amorphous InGaZnO4 of low density (4.75 g/cm³), O atom (bonded to 1 In and 2 Zn; 3.71 Å from the defect) at an O vacancy holding two H (charge 0; as two H on metals; the missing O was bonded to 2 In, 1 Ga and 1 Zn; nearest metals Zn at 2.0 Å, Ga at 2.4 Å, In at 2.5 Å, In at 2.5 Å and Ga at 3.3 Å) / r²SCAN (remark: such values missed their lab check; a learned potential made the glass) / ¹⁷O quadrupole coupling C_Q (eQV_zz/h) 4.56 MHz / quadrupolar asymmetry parameter η_Q 0.50